## grain-boundary C in bcc Mo, S3 (112)[1-10] symmetric tilt boundary, minimum-energy interstitial configuration, one solute per 0.73 nm²
r²SCAN results
remark: this method missed its lab check
segregation energy from an interstitial site in bulk Mo (negative if bound): -1.34 eV